First-principles data

bare Ru(0001), reaction Hf(MeCp)2Me(OMe) → Hf(MeCp)2(OMe)* + Me* (Hf(MeCp)2Me(OMe) = methoxo(methyl)bis(methylcyclopentadienyl)hafnium) at a full inhibitor layer of acetylacetone (enol) (bound by Hacac → C5H7O2* + ½ H2; 2.5 per nm²), 1.57 nm² cell / rev-vdW-DF2//r2SCAN+rVV10 (remark: not checked against measurements) / reaction energy to the adsorbed products, relative to the separated reactants: -0.40 eV
a-Ga-Zn-O (cation ratio Ga:Zn = 5:1), O atom (neighbours Ga at 1.89 Å (which has 4 O), Ga at 1.89 Å (4 O), Ga at 1.90 Å (4 O); 2.45 Å from the defect) at an O vacancy (charge +1; the missing O was bonded to 3 Ga; nearest metals Ga at 1.8 Å, Ga at 2.0 Å, Ga at 2.3 Å, Ga at 3.2 Å and Ga at 3.7 Å) / HSE06 on r2SCAN geometries (remark: not checked against measurements; a learned potential made the glass; this form is never the stable one in HSE06) / ¹⁷O isotropic hyperfine coupling constant: -81.0 MHz / principal ¹⁷O hyperfine coupling constant of smallest magnitude: -71.0 MHz / intermediate-magnitude principal value of the ¹⁷O hyperfine tensor: -72.0 MHz / largest-magnitude principal value of the ¹⁷O hyperfine tensor: -100 MHz
fcc Cu Σ5 (210)[001] symmetric tilt grain boundary with Si segregant, 1.17 solute atoms per nm² / RPBE (remark: the same calculation in r2SCAN missed its lab check) / E_seg at the most stable site (reference: most stable site in bulk Cu, negative = bound): -0.35 eV
Gd+Nb co-substituted HfO2 with the tetragonal P42/nmc structure (cation-site fractions: 12.5% Gd, 12.5% Nb), stress-free, one quasi-random Hf24Gd4Nb4O64 cell / r2SCAN+rVV10 (remark: this method missed its lab check) / relative energy (polar Pca2_1 phase = 0): -1.6 meV per formula unit
a-InGaZnO4 obtained at a quenching rate of 270 K ps⁻¹, O atom (neighbours Zn at 1.91 Å (which has 4 O), Zn at 1.92 Å (5 O), In at 2.03 Å (5 O)), defect-free, quenched sample 3 / r2SCAN ΔSCF (remark: not checked against measurements; a learned potential made the glass) / O 1s chemical shift in binding energy, referenced to the average of all O sites in the defect-free film: -0.78 eV
clean (110) facet of Mo, reaction [C6H17N2Si]* + Mo(MeCp)(CO)2(NO) → [C6H17N2Si]Mo(MeCp)(CO)(NO)* + CO (Mo(MeCp)(CO)2(NO) = dicarbonyl(methylcyclopentadienyl)(nitrosyl)molybdenum) at a full inhibitor layer of bis(dimethylamino)dimethylsilane (bound by SiMe2(NMe2)2 → SiC6H17N2* + ½ H2; 2.0 per nm²), 1.54 nm² cell / optB88-vdW//r2SCAN+rVV10 (remark: not checked against measurements; an unconfirmed saddle) / ΔE‡ relative to the separated reactants: 1.43 eV / ETS − EIS, with the adsorbed state as initial state (IS): 2.29 eV
the gas-phase ion-pair formation e⁻ + GaHMeCl → GaHMe⁺ + Cl⁻ + e⁻ / PBE0-D3(BJ)//ωB97X-D3(BJ) (remark: not checked against measurements) / thermodynamic threshold energy at 0 K: 7.51 eV
palladium silicide in P-62m, free-standing [0001] NW (diameter 0.56 nm), 6 atoms per repeat, as Pd4Si2 / PBEsol + non-self-consistent spin-orbit coupling on rescaled r2SCAN geometries (remark: partly reconstructed from the ideal cut) / Fermi-level DOS per atom: 0.745 states/(eV atom)
a-Si3N4 surface bearing 4.3 NH2 groups and 4.3 NH groups per nm², reaction RuCpEt(CO)2 → RuC9H10O2* (in which the surface's Si-N bond parts; RuCpEt(CO)2 = dicarbonyl(cyclopentadienyl)(ethyl)ruthenium) at a full inhibitor layer of acetic acid (bound by AcOH + NH2* → C2H3O2* + NH3; 4.3 per nm²), 1.16 nm² cell / r2SCAN+rVV10 (remark: one patch of a glass that a learned potential made; the slab has a lower form) / d(O–Si) of the reacting pair at the TS: 2.29 angstrom / d(C–N) of the reacting pair at the TS: 1.53 angstrom / d(Si–N) of the reacting pair at the TS: 1.91 angstrom
a Si dangling bond (backed by one Ge, one O and one Si) near the interface of SiO2 on Si0.5Ge0.5(001) strained to Si, 0.7 Å into the Si0.5Ge0.5 from interface 2, total charge +1, reaction: among the atoms of Si-H + H in a bond of the channel, a step that breaks Si-H and Si-H and forms Si-Si and H-H / r2SCAN (remark: one path at one site in one model; a more direct path may be much lower; the same calculation in HSE06 missed its lab check) / transition state energy (ETS) with respect to the isolated neutral DB, gaseous H2 and a hole at the Si0.5Ge0.5 valence band edge: 1.15 eV
hydroxylated α-Al2O3(0001) surface (15.3 bridging OH nm⁻²), reaction (O)2AlCl* + H2O → (O)2Al(OH)* + HCl (co-reactant's ligand exchange; following O-H* + AlCl3 → O-AlCl2* + HCl and then O-H* + O-AlCl2* → (O)2AlCl* + HCl; the grafted Al is bonded to two O and one OH of the surface), 1.37 nm² cell / RPBE//r2SCAN+rVV10 (remark: not checked against measurements) / adsorption energy before reaction (negative if bound): -0.27 eV / reaction energy ΔE, separated reactants → separated products: 0.51 eV / reaction energy from separated reactants to adsorbed products, before desorption: 0.18 eV / desorption energy of the gas-phase product: 0.33 eV
BN on Rh(211) / rev-vdW-DF2 / shortest adsorbate-to-substrate B–Rh bond distance: 2.14 angstrom / shortest adsorbate-to-substrate N–Rh bond distance: 1.98 angstrom / B–N bond length in the adsorbate: 1.41 angstrom
4-layer stack of H-MoTe2 in AbA BaB AbA BaB stacking, sites lettered from the bottom, anions in capitals / rev-vdW-DF2 (remark: not checked against measurements) / valence-band maximum (VBM) vs. vacuum above the slab: -4.985 eV / CBM energy referenced to the top-surface vacuum level: -4.185 eV
gaseous InFCl, name: chlorofluoroindium / CCSD(T)//ωB97X-D3(BJ) (remark: not checked against measurements) / vertical ionization energy: 9.52 eV / adiabatic IE: 8.52 eV / vertical electron affinity EA_v: 2.80 eV / adiabatic electron affinity: 3.30 eV / anion vertical detachment energy: 3.73 eV
B substituting for Si at the Σ9 (221)[1-10] symmetric tilt grain boundary in fluorite CoSi2, one solute atom per 1.27 nm² / PBEsol (remark: not checked against measurements) / solute-induced change in the work of separation per solute atom in the Rice-Wang model, lowest-energy site on either fracture surface (negative = embrittling): 0.22 eV
Li2CuP in P63/mmc, r2SCAN structure / HSE06 + Boltzmann transport with a constant mean free path (remark: the same calculation in r2SCAN missed its lab check; so anisotropic that a polycrystal's value can lie far from the mean) / low-field ordinary Hall constant at 295 K for a field applied along the a direction (positive if hole-like): -40.6 ×10⁻¹⁰ m³/C / low-field ordinary Hall coeff. (295 K, B ∥ c, n-type negative): 70.9 ×10⁻¹⁰ m³/C / orientation-averaged normal Hall coefficient at 295 K (low field, negative for n-type conduction): -3.44 ×10⁻¹⁰ m³/C
XeF2 adsorbed on hydroxylated monoclinic HfO2(-111), with 2.3 terminal OH and 2.3 bridging OH per nm², coverage 0.76 per nm², intact / r2SCAN+rVV10 (remark: at best metastable, as a reacted form is lower in r2SCAN+rVV10) / Bader charge on the adsorbate (net, positive for electron loss): 0.00 e / shift in the local vacuum level above the surface upon adsorption: -0.19 eV
clean TiN(100), Mo(C6H6)2 adsorbed on a full inhibitor layer of bis(dimethylamino)dimethylsilane (bound by SiMe2(NMe2)2 → SiC4H12N* + C2H6N*; 1.1 per nm²), 1.78 nm² cell, gas at 10 Pa / transition-state theory on rev-vdW-DF2//r2SCAN+rVV10 (remark: not checked against measurements; a structure isn't fully relaxed; its electronic state is in doubt; with estimated vibrations) / log₁₀ of the equilibrium fractional surface coverage of the undissociated molecule at 250 °C, reactions excluded: -7.6
W adatom on single-layer 1T-HfS2 / transition-state theory on HSE06//r2SCAN+rVV10 with r2SCAN+rVV10's prefactor (remark: the same calculation in r2SCAN+rVV10 missed its lab check on barriers) / k_hop per path along the easiest direction (T = 25 °C): 9.2e-09 s⁻¹ / k_hop per path along the easiest direction (T = 100 °C): 0.00013 s⁻¹ / k_hop per path along the easiest direction (T = 250 °C): 6.9 s⁻¹ / k_hop per path along the easiest direction (T = 400 °C): 2900 s⁻¹
one Bi atom on free-standing pristine monolayer 1H-TaS2, at the transition state for passing through / rev-vdW-DF2 / distance from the sheet's mid-plane: 0.78 angstrom / QTAIM charge of Bi: 0.69 e / Hirshfeld magnetic moment of Bi: 0.00 μB / total spin moment of the cell: 0 μB / shortest Bi–S interatomic distance: 2.41 angstrom / shortest Bi–Ta interatomic distance: 2.75 angstrom
diamond cubic Si in Fd-3m, Se on Si's site / r2SCAN (remark: may be far off, from a poor partition) / Bader charge on Se for defect charge state q = +2: -0.98 e / Bader charge on Se for defect charge state q = +1: -0.89 e / Bader charge on Se for defect charge state q = 0: -0.84 e
isolated Mg⁰–Cs⁰ atom pair, lowest electronic state found, positive if the Cs end is positive / scalar-relativistic r2SCAN / permanent dipole moment (PDM) at R = 1.1 Å: 5.28 D / permanent dipole moment (PDM) at R = 1.2 Å: 5.35 D / permanent dipole moment (PDM) at R = 1.3 Å: 5.42 D / permanent dipole moment (PDM) at R = 1.4 Å: 5.53 D / permanent dipole moment (PDM) at R = 1.5 Å: 5.72 D / permanent dipole moment (PDM) at R = 1.6 Å: 5.96 D
alpha-gallium nitride, complex of a phosphorus-for-nitrogen substitution and a hydrogen interstitial defect, charge 0, spin 1/2, about Cs symmetry, nucleus: H with 1 P at 1.69 Å, part of the defect and with the most spin / HSE06 (remark: this charge is never the stable one) / smallest-magnitude principal value of the ¹H hyperfine tensor: 696 MHz / ¹H A-tensor principal component of second-largest magnitude: 699 MHz / ¹H A-tensor principal component of greatest magnitude: 703 MHz
SiO2 on Si(001), Si dangling bond (backed by three Si, a model of the Pb1 centre) near the interface, 0.6 Å into the Si from interface 2, total charge 0, reaction: Si-H + H′2 → Si-H′ + HH′ / r2SCAN + harmonic transition-state theory (remark: one path at one site in one model; only H's modes are counted; no tunnelling; the same calculation in HSE06 missed its lab check) / forward H/D kinetic isotope effect at 125 °C: 2.4 / forward H/D kinetic isotope effect at 400 °C: 2.2 / deuterium kinetic isotope effect (kH/kD) for the backward reaction at 125 °C: 2.3 / deuterium kinetic isotope effect (kH/kD) for the backward reaction at 400 °C: 2.2